DFT results

## cyclo[C(CH3)CH2CH2CH2CH2] adsorbed on Ru(0001)
r2SCAN+rVV10//rev-vdW-DF2 results
remark: the same calculation in rev-vdW-DF2 missed its lab check
E_form using CH4 gas and H2 gas as references: 4.18 eV